Computed values

hybrid DFT (HSE06) run on Si in place of C close to the boundary between the SiO2 film and the 4H-SiC(11-20) substrate, 0.5 Å into the 4H-SiC from interface 1, at a site bonded to 4 Si (remark: one site in one model; this method missed its lab check) finished: ε(+2/0) − E_VBM, 4H-SiC = 0.85 eV, +2/0 charge-transition level with respect to the 4H-SiC CBM, positive below it = 2.28 eV, +2/0 trap level above the valence band edge of amorphous SiO2 = 3.26 eV, EC − Et (+2/0, a-SiO2) = 4.22 eV